DFT results

formula  case  functional  remark  stable charge with the Fermi level at the VBM of amorphous InGaZn4O7 [e]  stable charge with the Fermi level at the CBM of amorphous InGaZn4O7 [e]
vacant O site near the boundary between non-crystalline Al$_{2}$O$_{3}$ and non-crystalline InGaZn$_{4}$O$_{7}$  a-InGaZn$_{4}$O$_{7}$ side, 2.2 Å from interface 1, site with 4 Zn nearest neighbors  DFT-HSE06  one site in one model; shallow levels aren't counted; a lower structure may be missing  2  0.00